Calculated properties

Crystal & Symmetry & Case & Theory & Remark & Result & observed \\
\hline
hexagonal Mn3Ge & P63/mmc & - & LDA+SOC & - & mean density of states in a window of roughly ±0.2 eV centred on E_F 1.463 states/eV per atom; highest spin magnetic moment among all atomic sites 1.864 μB; max. abs. orbital moment on a single atom 0.028 μB & ordered moment = 2.4 μB (D0_19, for Mn, 77 K, composition Mn3.4Ge) \\
orthorhombic indium gallium aluminum nitride (InGa3Al2N6) & Pmm2 & - & LDA & - & electron effective mass 0.21 m0 & - \\
MnSe2 & P63/mmc & on the lattice of VSe2 & rVV10 & - & mean density of states in a window of roughly ±0.2 eV centred on E_F 0.814 states/eV per atom; spin polarization around the Fermi energy -44.20 %; highest spin magnetic moment among all atomic sites 2.534 μB & unstrained MnSe2 (cubic, Pa-3): ordered moment = 5 μB (for Mn, 4.2 K) \\
monoclinic Sc2ZnSeS3 & Cm & - & GGA-PBEsol & - & volume per atom 24.9 Å^3/atom & - \\
monoclinic ordered Cd0.75Hg0.25SbAs0.25P0.75 & Cm & - & MACE-MPA-0 (machine-learned potential) & - & volume per atom 26.5 Å^3/atom & - \\
trigonal MoBaSbO6 & P312 & - & PBEsol+DMFT & - & largest long-lived d-shell local moment in the paramagnetic state 0.665 μB; max. instantaneous d moment 1.621 μB & - \\
cubic cesium sodium scandium hydride (Cs2NaScH6) & Fm-3m & - & r²SCAN & - & lowest zone-centre optic mode frequency (negative when imaginary) 70.03 cm^-1; ⟨ε_∞⟩ 3.264; directionally averaged long-wavelength refractive index 1.806; optical anisotropy Δn (n_e − n_o) 0.000 & - \\
tetragonal ordered Al0.8Ga0.2 & I4/m & - & LDA & - & ΔH_f 0.01 eV atom⁻¹ & - \\
tetragonal ordered Ga0.5Al0.5P & P-4m2 & (110) biaxial strain, ε = -1.6% & GGA-PBEsol & - & lowest zone-centre optic mode frequency (negative when imaginary) 89.35 cm^-1; average κ_L at 300 K 39.71 W/(m·K); κ_lat ⊥ c at 300 K 44.73 W/(m·K); κ_L along the c axis at 300 K 29.69 W/(m·K); average lattice thermal conductivity of the isotopically pure crystal at 300 K 40.77 W/(m·K) & - \\
orthorhombic Nb-Au-Ag compound NbAuAg & Cmme & - & HSE & - & theoretical VBM–CBM gap 0.00 eV & - \\
monoclinic ordered In0.75Al0.25Sb0.75As0.25 & Cm & - & PET-OMat-S (machine-learned potential) & without LO-TO splitting & maximum zone-center phonon frequency (no LO-TO splitting) 304 cm^-1 & - \\
orthorhombic Ti-Ta-Al compound TiTaAl2 & Cmmm & - & GGA-PBEsol & - & resistivity ρ at 300 K 17.5 micro-ohm cm & - \\